DFT results

Crystal	Space group	Case	Functional	Remark	Result
amorphous gallium zinc oxide (Ga:Zn = 1:1 in atomic ratio) with interstitial hydrogen	-	charge state q = -1, hydroxyl with r(O–Ga) = 1.93 Å, r(O–Zn) = 1.98, 2.31 Å and r(H···O) = 2.34 Å to the next O	r2SCAN meta-GGA	a learned potential made the glass; this method's wavenumbers just missed their lab check	harmonic ν(O-H) 3620 cm-1; O-H bond length 0.972 Å; Bader charge on H 0.58 e
gaseous thd	-	name: the neutral radical of the 2,2,6,6-tetramethyl-3,5-heptanedionato ligand	ωB97M-V//ωB97X-D3(BJ)	-	O 2p contribution to the hole orbital after ionisation without geometry relaxation 65 %; C 2p contribution to the hole orbital after ionisation without geometry relaxation 28 %; r_rms of the orbital vacated on vertical ionisation 1.8 Å
*HCOOH → *CHOH + *O on Mo(110) predosed with oxygen to 6.2 atoms nm⁻²	-	periodic surface cell of 1.12 square nanometres	r2SCAN+rVV10//rev-vdW-DF2	the same calculation in rev-vdW-DF2 missed its lab check on clean surfaces' barriers; the layer rearranges into a higher form than its reference, and a lower one may exist; the barrier may be too high, as the path starts above the reactants' lowest state	ETS − EIS, with the adsorbed reactant as initial state 0.39 eV
argon–manganese neutral-atom pair in isolation	-	lowest electronic state found, unrestricted calculation	scalar-relativistic r2SCAN	-	number of excess majority-spin electrons at a distance of 0.2 Å 1; number of excess majority-spin electrons at a distance of 0.25 Å 1; number of excess majority-spin electrons at a distance of 0.3 Å 1; number of excess majority-spin electrons at a distance of 0.35 Å 1; number of excess majority-spin electrons at a distance of 0.4 Å 1; number of excess majority-spin electrons at a distance of 0.45 Å 1
pristine Ru(0001)	-	Cl atom (in Cl3W; bonded to W, and to Ru of the surface; one of 2 alike) of reacted WCl5 (split into Cl3W (on Ru) and 2 × Cl (on Ru)), surface concentration Γ = 0.99 nm⁻²	RPBE ΔSCF on r2SCAN+rVV10 geometries	its lab check passed, but had no case like this; other products may be lower	Cl 2p3/2 core-electron binding energy (CEBE) from EF on a scale anchored to one measured line 198.69 eV
a free-standing (001) film of 6 cation layers cut from tetragonal (P42/nmc) HfO2	-	indexed on a 3.6 × 3.6 × 5.2 Å cell, with 1 HF taken up on each face per 25 Å² cell	r2SCAN+rVV10	not checked against measurements; the film left that phase as it relaxed, and what it became depends on the search; sensitive to the arrangement of H; the k-mesh can miss a band edge	ionisation energy on the higher-vacuum-level side 7.93 eV; ionisation energy on the lower-vacuum-level side 7.71 eV; χ (face with higher E_vac) 3.23 eV; lower-vacuum-level-side electron affinity 3.01 eV; calculated band gap (counting any surface states) 4.7 eV
amorphous InGaZnO4 cooled from the melt at 3 K/ps	-	O atom (neighbours Zn at 1.96 Å (which has 4 O), In at 2.04 Å (6 O), In at 2.09 Å (6 O); 2.54 Å from the defect) at interstitial H (charge -1; as H on metal; nearest metals Ga at 1.7 Å, Zn at 1.8 Å, Ga at 2.5 Å, In at 2.9 Å and In at 3.2 Å)	LAK ΔSCF on r2SCAN geometries	not checked against measurements; a learned potential made the glass; usually not the lowest form at this charge; without the cell's charged background, about 0.2 eV higher per unit of positive charge	EB(O 1s) − ⟨EB(O 1s, defect-free film)⟩ -1.16 eV
DyAlO3 in its perovskite form	-	SG Pnma, σij = 0, pseudocubic a ≤ b ≤ c	DFT-LDA	the same calculation in r2SCAN+rVV10 missed its lab check	soft-mode frequency along the a axis 218 cm-1; wavenumber of the soft transverse optical phonon polarised along b 220 cm-1; soft-mode frequency along the c axis 220 cm-1; fraction of the a-axis ionic permittivity due to the soft mode 0.62; soft-mode fraction of the ionic dielectric tensor component ε_ion,bb 0.32; soft-mode fraction of the ionic dielectric constant along c 0.32
gas-phase negative ion formation via e⁻ + ZrF2(NH2) → ZrF(NH2) + F⁻	-	-	r2SCAN-D4//ωB97X-D3(BJ)	not checked against measurements; a ground state's spin is unsure	0 K thermochemical threshold energy 3.72 eV
bare TiC(100) versus amorphous SiO2 with 4.1 OH per nm²	-	initial uptake of HfCl4 after the inhibitor butanethiol (100 Pa; a layer with a one-molecule gap in each cell wherever it stays), precursor at 10 Pa	transition-state theory on r2SCAN+rVV10 (no better than guessing on published processes)	this method missed its lab check on sticking probabilities; first steps on ideal surfaces, not a film's selectivity; one patch of a glass that a learned potential made; the slab has a lower form; this approach missed its lab check on selectivity	log10 of the uptake rate on TiC(100) over that on SiO2 at 150 °C 0.0; log10 of the uptake rate on TiC(100) over that on SiO2 at 250 °C 0.0; log10 of the uptake rate on TiC(100) over that on SiO2 at 350 °C 0.0
Pb2ZrTiO6	R3m	substitutional Al impurity at the Ti site (AlTi)	r2SCAN with HSE06 band edges	a further charge may be stable; this method missed its lab check	max. stable charge state q 0.00 e; lowest stable charge state q -1 e
rutile SnO2	P42/mnm	Mg on Sn's site, charge +1, spin 3/2, about Cs symmetry, nucleus: Sn with 6 O at 2.06 to 2.10 Å, 4.26 Å from the atom with the most spin, mean of 2 alike	HSE06 hybrid DFT	a lower, rearranged state exists; the ground state is unsure; the isotropic part lacks core polarization	A(¹¹⁹Sn) principal value (smallest in magnitude) 6.12 MHz; intermediate-magnitude principal component of the tin-119 hyperfine interaction 7.18 MHz; tin-119 hyperfine tensor eigenvalue with the largest absolute value 7.27 MHz
amorphous In-Ga-Zn oxide (In:Ga:Zn = 10:1:1)	-	O atom (bonded to 3 In and 1 Zn; 3.87 Å from the defect) at interstitial H (charge -1; as H on metal; nearest metals In at 1.8 Å, In at 2.1 Å, Ga at 2.9 Å, In at 3.6 Å and In at 3.7 Å)	LAK on r2SCAN geometries	such values missed their lab check; a learned potential made the glass; usually not the lowest form at this charge	¹⁷O quadrupolar coupling constant C_Q 1.85 MHz
gaseous RuCl3(OH)⁻	-	quartet, anion of: trichloro(hydroxo)ruthenium	ωB97X-D3(BJ)	-	zero point energy (ZPE) 0.466 eV; lowest harmonic vibrational wavenumber 44 cm-1; maximum harmonic vibrational wavenumber 3853 cm-1
reaction WH2Cp2* → WHCp2* + H* on W(110)	-	-	rev-vdW-DF2	this method puts whole depositions too far uphill	reaction energy at infinite separation of the adsorbed species -0.16 eV
wurtzite GaN	-	Ga vacancy neighboring a substitutional Fe impurity at the Ga site (VGa–FeGa), charge -3, spin 5/2, about C1 symmetry, nucleus: Fe with 4 N at 1.83 to 2.03 Å, part of the defect and with the most spin	DD-PBE0 on HSE06 geometries	-	Voronoi spin population of the atom 3.999 electrons
O vacancy close to the interface of a HfO2/SiO2 gate stack on Si0.75Ge0.25(001) biaxially strained to match Si	-	0.1 Å into the amorphous SiO2 from interface 1, the upper (001) face of Si0.75Ge0.25 against SiO2, at a site bonded to 2 Si	HSE06 hybrid DFT	one site in one model; one charge is only metastable; this method missed its lab check; includes rebonding	configuration coordinate displacement ΔQ for the 0/-2 transition 10.4 amu^½ Å
monoclinic Ga2O3	-	substitutional Ni impurity at the Ga site (NiGa), octahedral Ga site, charge -1, 2 unpaired electrons, no free-carrier scattering, 1e20 defects/cm³, axes b < c < a	PBEsol (partly with r2SCAN force constants) + T-matrix and Boltzmann transport	the same calculation in r2SCAN missed its lab check on dopants that give free carriers; the defect's scattering is probably a little low; leaves out scattering by the defect's spin or reorientation	lattice thermal conductivity along the a axis at 300 K 12.4 W m⁻¹ K⁻¹; lattice thermal conductivity along the b axis at 300 K 20.6 W m⁻¹ K⁻¹; κph (⊥ ab, T = 300 K) 16.3 W m⁻¹ K⁻¹
amorphous Si2N2O with 1.7 NH2, 3.4 OH and 3.4 NH per nm²	-	reaction O-H* + SiCl4 → O-SiCl3* + HCl, 1.18 nm² cell	r2SCAN+rVV10	this method missed its lab check on barriers; its edge-sharing tetrahedra may be unusually reactive; one patch of a glass that a learned potential made; the slab has a lower form	barrier height measured from the adsorbed state 0.51 eV; apparent activation energy relative to the separated reactants 0.06 eV
reaction AlH(Me-amd)* → Al(Me-amd)* + H* on Ir(111)	-	Me-amd: N,N'-dimethylacetamidinate	r2SCAN+rVV10//rev-vdW-DF2	this method puts whole depositions too far uphill; a bond is so stretched that an adsorbate may be little more than its pieces	reaction energy at infinite separation of the adsorbed species 0.13 eV
sapphire (Al2O3)	-	substitutional Y impurity at the Al site (YAl), charge +1, spin 1/2, about C1 symmetry, nucleus: Al with 6 O at 1.84 to 1.96 Å, 1.94 Å from the atom with the most spin	r2SCAN on HSE06 geometries	the isotropic part lacks core polarization	isotropic component of the aluminum-27 hyperfine interaction -14.2 MHz; ²⁷Al dipolar hyperfine coupling b (A∥ = a_iso + 2b) 1.28 MHz
rutile GeO2	P42/mnm	interstitial Mg atom (Mg_i), in the energetically most favorable arrangement on its migration route	DFT (PBEsol)	not checked against measurements	ΔV_rel (q = +2, EF = EV) 15.6 Å3; defect relaxation volume in charge state +2 at EF = E_CBM 32.1 Å3
gaseous CH2FCH=CH2	-	name: 3-fluoropropene	r2SCAN-D4//ωB97X-D3(BJ)	this method's mean absolute error is over its lab check's limit	VIE 9.96 eV
TaN	P-6m2	H randomly substituted for N, 12% of N sites, equivalent to 5.9 per 100 total lattice sites	r2SCAN on PBEsol geometries	-	density of states at the Fermi level 0.21 states/(eV atom)